First-principles data

We ran PBEsol on r2SCAN+rVV10 geometries on (La, N) co-substituted perovskite BaZrO$_3$ (1 La on Ba sites and 1 N on O sites per 8 formula units) (lowest arrangement found, stress-free, space group C2, pseudocubic axes a ≤ b ≤ c) (remark: not checked against measurements) and found that its average Born effective charge of N along the a axis is -2.78 e, its average Born dynamical charge of N along b is -2.78 e and its mean Born effective charge Z*$_{cc}$ of N is -5.48 e. When the gas-phase silylation Pt(MeCp)(CH3)3 + Si2Cl6 → Pt(SiCl3)(MeCp)(CH3)2 + SiCl3CH3 is calculated with ωB97M-V//ωB97X-D3(BJ), the ratio of the Eckart tunneling-corrected to the uncorrected rate constant for the highest TS at 100 °C is 1, the ratio of the Eckart tunneling-corrected to the uncorrected rate constant for the highest TS at 200 °C is 1, the ratio of the Eckart tunneling-corrected to the uncorrected rate constant for the highest TS at 300 °C is 1 and the ratio of the Eckart tunneling-corrected to the uncorrected rate constant for the highest TS at 400 °C is 1.